When rhombohedral Na4La3NpTe8 in R-3m, No. 166 is calculated with r2SCAN+rVV10, the magnetic polarization J is 0.086 T.